Calculated properties

Crystal & Symmetry & Method & Remark & Enthalpy of mixing ΔH_mix from the P4/nmm end members BaRuP and BaRuAs [meV atom⁻¹] \\
\hline
Ba4Ru4AsP3 & No. 107 & BEEF-vdW & doubtful: it includes the strain energy of another functional's geometry & 2.511 \\